crystal & space group & case & theory & remark & result \\
\hline
W(110) with 3.5 F per nm² on its terrace & - & etch step *WOF + *F → WOF2(g) (the W is an adatom, and takes F from the terrace), 1.13 nm² cell & r²SCAN+rVV10 & - & Bader charge of the reacting F at the TS -0.69 e \\
amorphous In-Zn oxide (In:Zn = 1:1) & - & In atom (neighbours O at 2.09, 2.11, 2.11, 2.19 and 2.19 Å; nearest metal Zn at 3.00 Å; 2.99 Å from the defect) at interstitial H (charge 0; as H on metal; nearest metals Zn at 1.7 Å, Zn at 1.8 Å, In at 3.0 Å, In at 3.1 Å and Zn at 3.2 Å) & DFT (r2SCAN) & a learned potential made the glass; the structure isn't a minimum in HSE06; this form is never the stable one in HSE06 & integrated s spin density within the atom's PAW sphere -0.002 electrons; atomic p spin population (PAW sphere) -0.002 electrons; spin-up minus spin-down d occupation in the atom's PAW sphere 0.000 electrons \\
perovskite CaTiO3 with 1 Sc and 1 Ta both substituting for Ti per 8 formula units & - & lowest arrangement found, stress-free, space group P1, pseudocubic axes a ≤ b ≤ c & DFT-LDA & the same calculation in r2SCAN+rVV10 missed its lab check; the cell is polar, so this may be a frozen ferroelectric's response & frequency of the a-polarised soft phonon 72 cm-1; wavenumber of the soft transverse optical phonon polarised along b 65 cm-1; soft phonon frequency for polarization along c 72 cm-1; a-axis soft-mode contribution normalized to the a-axis ionic dielectric constant 0.15; soft-mode fraction of the ionic dielectric tensor component ε_ion,bb 0.29; ratio of the soft-mode dielectric strength to the ionic permittivity along c 0.15 \\
Ta2AlC MAX phase & P63/mmc & r2SCAN structure & hybrid DFT (HSE06) & - & ballistic conductance per unit area across the (0001) plane 0.236 ×10¹⁵ S/m²; ballistic conductance per unit area across the (10-10) plane 0.637 ×10¹⁵ S/m²; ballistic conductance per unit area across the (11-20) plane 0.654 ×10¹⁵ S/m²; ballistic conductance per unit area across the (10-11) plane 0.629 ×10¹⁵ S/m² \\